First-principles data

PrErH2Cl4 in P-6m2, No. 187, H self-interstitial by r²SCAN+rVV10 with HSE06 band edges (remark: 4f levels left out) → transition level (+1/-1) above Ev 3.49 eV, transition level (+1/-1) below Ec 1.51 eV
PdV2Te6 in C2/m, No. 12 by r²SCAN+rVV10 → exfoliation energy 24.7 meV/Å², energy per atom required to isolate a layer from the bulk 95 meV atom⁻¹, density of states D(EF) of the free-standing layer 0.20 per eV per atom, energy overlap between the valence and conduction bands of a single layer 0.70 eV, work function of the layer 4.81 eV
ordered In0.5Ga0.5As in I-42d, No. 122, C replacing As, in the growth regime where the defect forms most readily by r²SCAN+rVV10 with HSE06 band edges → formation energy for EF in the middle of the band gap 2.14 eV
MgIrAsO6 in P-31c, (10-10) surface, ending in AsO2 (out of IrAsO4) over IrO2 (out of IrAsO4) and Mg2O4 by DFT-r2SCAN → WF 6.48 eV
Mg2Al2S5 in P-3m1, No. 164, Li replacing Mg by r²SCAN+rVV10 with HSE06 band edges → acceptor level (0/-1) above Ev 0.68 eV, acceptor level (0/-1) below Ec 2.26 eV
BaVSi2O7(103) slab in I4/m, No. 87, O-terminated, with O, O and BaSiO beneath, from the bulk band edges by r²SCAN+U → valence band maximum below the vacuum level 6.37 eV
AgCuZnSiTe4 in I-4, No. 82, Sr replacing Ag by DFT-HSE06 → donor level (+1/0) above Ev 0.97 eV, donor level (+1/0) below Ec 0.01 eV
monoclinic ZrO2, Y replacing Zr paired with C replacing O by PBE0 (remark: C_O–Y_Zr(+5) may not be converged; C_O(+6) may not be converged) → pair binding energy for (C_{O}-Y_{Zr})⁺⁵ from C_{O}⁺⁶ + Y_{Zr}⁻¹ (positive means attraction) 1.43 eV
MgGa2SnAs4 in I-42m, C on As's site, in the growth that favours it most by r²SCAN+rVV10 with HSE06 band edges → formation energy for EF in the middle of the band gap 2.50 eV
CaIrGe3(101) slab in I4mm, No. 107, Ca-terminated, with Ge beneath and, on the other side, Ge-terminated, with Ge and Ir beneath by DFT-r2SCAN → surface energy averaged over both terminations 0.96 J/m², average of the principal surface stresses (mean of both faces, tension positive) 1.4 N/m
Th5Bi3(0001) slab in P63/mcm, No. 193, terminated by half a plane of Th, with Th3Bi3 beneath by r²SCAN+rVV10 → surface energy γ 1.10 J/m²
ZnBeSi2N4 in I-4, No. 82, O replacing N, in the growth regime where the defect forms most readily by r²SCAN with HSE06 band edges (remark: further charges may be stable) → defect formation energy ΔHD,q (q = +1, EF = EV) -1.78 eV, defect formation energy ΔHD,q (q = -1, EF = EV) 7.62 eV
Ba3Al2Sn2(013) slab in Immm, No. 71, Ba-terminated, with Al beneath by DFT-r2SCAN → mean in-plane tensile surface stress 0.4 N/m
CsSnSe3 in P-1, No. 2, H at an interstitial site by DD-RSH-CAM (remark: further charges may be stable) → transition level (+1/-1) above Ev 2.11 eV, transition level (+1/-1) below Ec 0.34 eV
CsBi2Br7(010) slab in P-1, No. 2, Br-terminated, with Br and Cs beneath, from the bulk band edges by DFT-HSE06 → electron affinity 3.56 eV
wurtzite GaN, Sc replacing Ga paired with Be replacing Ga by DFT-r2SCAN → pair binding energy for (Be_{Ga}-Sc_{Ga})⁰ from Be_{Ga}⁰ + Sc_{Ga}⁰ (positive means attraction) 0.15 eV, pair binding energy for (Be_{Ga}-Sc_{Ga})⁻¹ from Be_{Ga}⁻¹ + Sc_{Ga}⁰ (positive means attraction) 0.07 eV
Ge7Si25(02-3) slab in P1, No. 1, Ge5Si11-terminated, with Ge2Si14 beneath by DFT-r2SCAN → WF 4.80 eV
rhombohedral BaTiO3 in R3m, interstitial H by DFT-HSE06 (remark: further charges may be stable) → PL FWHM (300 K, hole capture, initial charge 0) 0.61 eV
β-Ga2O3 in C2/m, Cl on O's site next to Hf on Ga's site by DFT-HSE06 → pair binding energy for Fermi level at the host's own trapped hole's level (positive means attraction) -0.89 eV, pair binding energy for Fermi level in the middle of the gap (positive means attraction) -0.89 eV, pair binding energy for Fermi level at the conduction band minimum (positive means attraction) -0.89 eV, pair binding energy for neutral pair from neutral constituents (positive means attraction) -0.89 eV
Ruddlesden-Popper Ba2SnO4, Al replacing Sn by r²SCAN with HSE06 band edges (remark: further charges may be stable) → unpaired electron count at charge 0 1, unpaired electron count at charge -1 0.00
ceria (CeO2) in Fm-3m, Fe on Ce's site by r²SCAN with HSE06 band edges (remark: further charges may be stable) → ZPL position for electron capture by a center of charge 0 2.09 eV, Franck–Condon relaxation energy on electron trapping by the 0 charge state 0.96 eV, average phonon energy ⟨ħω⟩ for electron trapping at a defect of charge 0 55 meV, classical CC-diagram barrier to nonradiative electron trapping by a defect of charge 0 0.34 eV, vertical emission energy for radiative electron capture by the 0 state 1.14 eV, full width at half maximum of the emission band at 300 K for electron capture at charge 0 0.61 eV
Ag2Cd3P10 in R3m, No. 160, P-site vacancy, 9b position, fractional coordinates 0.18, 0.82, 0.24 by r²SCAN with HSE06 band edges → donor level (+1/0) above Ev 0.89 eV, donor level (+1/0) below Ec 0.64 eV, acceptor level (0/-1) above Ev 1.14 eV, acceptor level (0/-1) below Ec 0.38 eV
RuSb in Pnma, Ru and Sb on each other's sites, charge: 0 by DFT-r2SCAN → E_f (close antisite pair) 2.63 eV
SrPd2Bi2 in P4/nmm, (101) surface, ending in Sr over PdBi by r²SCAN+rVV10 → Δz of surface Sr (positive away from the slab center) -0.46 Å